Calculated properties

Task: estimate the r2SCAN+SOC result for the (1 0 1) face of VRuAg2 intermetallic (space group No. 129) (thickness t = 8.6 Å).
Answer: near-Fermi-level density of states (DOS, window half-width ≈ 0.2 eV) 0.456 states/eV per atom

Task: estimate the HISS+SOC result for the (11-20) surface of BaRh2Zn (space group R3m) (10.9 Å film).
Answer: near-Fermi-level density of states (DOS, window half-width ≈ 0.2 eV) 0.309 states/eV per atom

Q: What does HSE give for the point defect H_{N} in θ-TaN (space group No. 187) (site fraction 1/18)?
A: The near-Fermi-level density of states (DOS, window half-width ≈ 0.4 eV) is 0.171 states/eV per atom.

Task: estimate the r²SCAN result for the (100) surface of MgAgCu (space group P4/nmm) (7.6 Å film).
Answer: average distance from each atom to its closest neighbor 2.639 Å, z_max − z_min of the slab's atomic positions 6.451 Å and minimum distance between any two atoms 2.439 Å